First-principles data

Q: What does mBEEF give for a (100)-oriented surface of monoclinic HgAgRbTe2 (C2/m, No. 12) (film thickness 20.6 Å)?
A: The theoretical energy gap is 0.53 eV.

Task: estimate the DFT-HSE06 result for rhombohedral Sn2CdPb2S5 (R-3m, No. 166).
Answer: theoretical energy gap 0.63 eV

Task: estimate the AM05 result for a neutral Sr vacancy in SrCaPI (R3m) (28-atom cell).
Answer: theoretical largest gap near EF 1.711 eV and theoretical electronic gap between occupied and empty levels 0.219 eV

Task: estimate the DFT (LDA) result for orthorhombic ordered Cd0.2Hg0.8S0.4Se0.6 (Imm2, No. 44) (remark: doubtful: it includes the strain energy of another functional's geometry).
Answer: ΔHf -0.28 eV per atom